First-principles data

Compound & Space group & Case & Functional & Remark & Result \\
\hline
ruthenium metal & P63/mmc, No. 194 & freestanding 0.94-nm-thick (10-10)-oriented thin film, 8 atomic planes, both surfaces ending in Ru 0.78 Å above the adjacent plane as cut & PBEsol on rescaled r2SCAN geometries & functionals differ widely on its moments & max. site magnetic moment 0.00 Bohr magnetons \\
the aqueous conversion of [Ta(C7H3NO4)(OH)3(H2O)] (pentagonal bipyramidal, singlet, ligand bound by 2 carboxyl O and 1 ring N) to [Ta(C7H3NO4)(OH)3] (octahedral, singlet, ligand bound by 2 carboxyl O and 1 ring N) & - & balanced by liquid water; ligand, in any protonation state: dipicolinate & r2SCAN-D4/SMD//B3LYP-D4 with no outer waters & not checked against measurements & ΔG°(25 °C) 23.0 kJ/mol \\
gas-phase reaction HfCp2(NH2)2 → HfCp2(NH2) + NH2 & - & - & r2SCAN-D4//PBE0-D3(BJ) & not checked against measurements & bond dissociation enthalpy (BDE) at 298 K 343.0 kJ/mol \\
amorphous SiO2 with 4.1 OH/nm² & - & Mo(CO)6 adsorbed on a full inhibitor layer of pivalic acid (bound by tBuCOOH + OH* → C5H9O2* + H2O; 2.8 per nm²), less one molecule per cell,, 1.45 nm² periodic slab model & transition-state theory on optB88-vdW//r2SCAN+rVV10 & not checked against measurements; one patch of a glass that a learned potential made; the slab has a lower form; with estimated vibrations & Ea(molecular desorption, 250 °C) in the Arrhenius rate law 0.80 eV; log10 of the first-order rate constant for molecular desorption in s⁻¹ at 150 °C 6.8; log10 of the first-order rate constant for molecular desorption in s⁻¹ at 250 °C 8.7; log10 of the first-order rate constant for molecular desorption in s⁻¹ at 350 °C 9.9 \\
bare (111)-oriented iridium surface & - & C atom (bonded to 3 H and C) of intact adsorbed EtCOOH, surface coverage 0.98 nm⁻² & PBEsol ΔSCF on r2SCAN+rVV10 geometries & not checked against measurements; the hole is probably overscreened in this small cell & ΔBE (C 1s, adsorbate-free surface WF added) vs. C bonded to 3 H and C in EtCOOH gas -0.12 eV \\
gas-phase abstraction NbH3Cp2 + H → NbH2Cp2 + H2 & - & - & PW6B95-D3(BJ)//ωB97X-D3(BJ) & the same calculation in ωB97M-V missed its lab check on transition metals' reaction enthalpies & reaction enthalpy ΔHr (298 K) -177.6 kJ/mol \\
amorphous Ga-Zn oxide (Ga:Zn = 1:2) & - & O atom (bonded to 2 Ga and 1 Zn at 1.83 to 1.99 Å), defect-free, quenched sample 2 & r2SCAN with semicore states & such values missed their lab check; a learned potential made the glass & ¹⁷O quadrupolar coupling constant C_Q 4.35 MHz \\
Sb-doped 3C-SiC (F-43m) with 3.7% of the C sites substituted (1.8×10²¹ cm⁻³) & - & neutral dopants arranged periodically, fixed undoped r2SCAN cell, without spin-orbit interaction & r2SCAN meta-GGA & the same calculation in HSE06 missed its lab check & theoretical shift in band-gap energy when the undoped host is given as many electrons, balanced by a uniform positive background charge -0.016 eV; m*_opt (undoped host + jellium, same electron concentration) 0.380 m₀; intraband plasma frequency of the pure host at equal electron doping with a homogeneous neutralizing background 2.55 eV \\
wurtzite AlN with Zn on 8.33% of the cation sites and Ti on 8.33% of the cation sites & - & (0001) film at -3% biaxial strain, one quasi-random Al40Zn4Ti4N48 cell & DFT-LDA & the same calculation in r2SCAN+rVV10 missed its lab check & ε∞ perpendicular to c 5.01; ε∞,∥ 5.52 \\
monoclinic (P21/c) ZrO2 with Al on 6.25% of the cation sites, Sc on 6.25% of the cation sites and compensating vacancies on 3.12% of the O sites & - & stress-free, one quasi-random Zr28Al2Sc2O62 cell & r2SCAN meta-GGA & not checked against measurements & tr(ε∞)/3 4.69 \\
isolated Kr⁰–Ru⁰ atom pair & - & lowest electronic state found, classical scattering, repulsive part of the potential, vs. center-of-mass energy & scalar-relativistic LDA & not checked against measurements & diffusion cross section at 100 eV 4.62 Å²; diffusion cross section at 300 eV 2.98 Å²; diffusion cross section at 1000 eV 1.64 Å²; diffusion cross section at 3000 eV 0.855 Å² \\
short-circuited metal-ferroelectric-metal capacitor of P4mm PbTiO3(001) with RuO2-terminated SrRuO3(001) as the metal & - & 17 cation planes thick, ending in PbO, cubic perovskite SrRuO3 strained to fit the film, abrupt single-domain model, with Ba in place of all the outermost cations at its top interface, polarized toward the top interface, planes counted from the interface that the polarization points away from & r2SCAN+rVV10 & not checked against measurements & average atoms-in-molecules (AIM) charge per cation in cation layer 13 1.44 e; average atoms-in-molecules (AIM) charge per cation in cation layer 14 2.32 e; average atoms-in-molecules (AIM) charge per cation in cation layer 15 1.43 e; average atoms-in-molecules (AIM) charge per cation in cation layer 16 2.28 e; average atoms-in-molecules (AIM) charge per cation in cation layer 17 1.55 e \\
the reaction Co(Cp)* → Co(cyclo[CCHCHCHCH])* + H* on Si-terminated CoSi2(111) precovered with 2.0 Co(Cp) per nm² & - & 1.49 nm² cell & rev-vdW-DF2 & this method missed its lab check on clean surfaces' barriers; only an estimate, as no saddle converged; the clean surface's cell may differ in width; it binds differently on the clean surface & TS energy shift, covered minus clean surface, gas-referenced 0.42 eV \\
polar orthorhombic (Pca21) Hf0.5Zr0.5O2 with C on 12.5% of the cation sites & - & stress-free, one quasi-random Hf14Zr14C4O64 cell & DFT (PBEsol) & linear only in small fields & mean static relative permittivity at constant strain 28.4; low-frequency dielectric constant along [100], the long axis, at constant strain 19.4; static dielectric constant along b at fixed strain 26.7; clamped static relative permittivity along the polar axis c 39.1 \\
non-crystalline In–Ga–Zn oxide with [In]:[Ga]:[Zn] = 2:3:1 & - & O atom (of a hydroxyl; neighbours In at 2.15 Å (which has 6 O), In at 2.24 Å (6 O), In at 2.39 Å (5 O); H at 0.981 Å; 0.98 Å from the defect) at interstitial H (charge +1; as a hydroxyl; nearest metals Ga at 2.6 Å, In at 2.6 Å, Ga at 2.7 Å, In at 2.8 Å and In at 3.0 Å) & LAK ΔSCF on r2SCAN geometries & a learned potential made the glass; without the cell's charged background, about 0.2 eV higher per unit of positive charge & O 1s BE shift vs. mean O BE of the defect-free film 1.59 eV \\
amorphous In-Ga-Zn oxide (In:Ga:Zn = 2:1:1) & - & Ga atom (bonded to 4 O; 3.64 Å from the defect) at an O vacancy holding two H (charge +2; as one H on metal and a hydroxyl; the missing O was bonded to 3 In and 1 Zn; nearest metals Zn at 1.8 Å, In at 2.1 Å, In at 2.4 Å, In at 2.4 Å and Ga at 3.8 Å) & r2SCAN meta-GGA & such values missed their lab check; a learned potential made the glass & nuclear quadrupole coupling constant C_Q of ⁷¹Ga -12.3 MHz; quadrupolar asymmetry parameter ηQ 0.37 \\